When a 3-layer stack of H-MoTe2 in AbA BcB AbA stacking (sites labeled bottom to top, uppercase for anions, external vertical electric field D/ε0, upward taken as positive, frozen geometry) is calculated with r2SCAN+rVV10 (remark: not checked against measurements), the αzz/ε_0 (out-of-plane electronic polarizability per area, from the slope of potential step vs. field) is 18.89 angstrom. When a 3-layer stack of BN in Ab Ca Ab stacking (sites labeled bottom to top, uppercase for anions, external vertical electric field D/ε0, upward taken as positive, frozen geometry) is calculated with HSE06 on r2SCAN+rVV10 geometries (remark: not checked against measurements), the αzz/ε_0 (out-of-plane electronic polarizability per area, from the slope of potential step vs. field) is 6.05 angstrom. When a 3-layer MoS2 nanosheet with mirror-symmetric AbA–BcB–AbA stacking (sites labeled bottom to top, uppercase for anions, external vertical electric field D/ε0, upward taken as positive, frozen geometry) is calculated with HSE06 on r2SCAN+rVV10 geometries (remark: not checked against measurements), the αzz/ε_0 (out-of-plane electronic polarizability per area, from the slope of potential step vs. field) is 15.21 angstrom. We ran DFT-LDA on a parallel vdW bilayer with the lower MoS2 layer on AbA sites and the upper WS2 layer on BcB sites (ABC notation starting at the bottom, uppercase for anion sites, common lattice imposed by strain, perpendicular applied field D/ε0, negative downward, structure not re-relaxed under the field) (remark: not checked against measurements) and found that its αzz/ε_0 (out-of-plane electronic polarizability per area, from the slope of potential step vs. field) is 10.35 angstrom.